Formula	Functional	Dipole moment [D]
gaseous CH3Si(CH3)2GeH2Cl	ωB97X-D3(BJ)	3.32